Simulation summary

Ga₁₂IrLa₂ [P4/nbm] by r2SCAN -> Ga 4s orbital occupancy per atom 1.0, occupied Ga 4s band centre relative to EF -6.58 eV, Ga 4p orbital occupancy per atom 2.0, occupied Ga 4p band centre relative to EF -3.54 eV
InYbBa₃S₆ [R3̄c] by r2SCAN+rVV10 -> Ba 5p orbital occupancy per atom 6.0, barycentre of the filled part of the Ba 5p band referenced to the valence band edge Ev -11.81 eV, Yb 5d orbital occupancy per atom 2.0, Yb 4f orbital occupancy per atom 13.3, barycentre of the filled part of the Yb 4f band referenced to the valence band edge Ev -1.62 eV, In 5s orbital occupancy per atom 0.8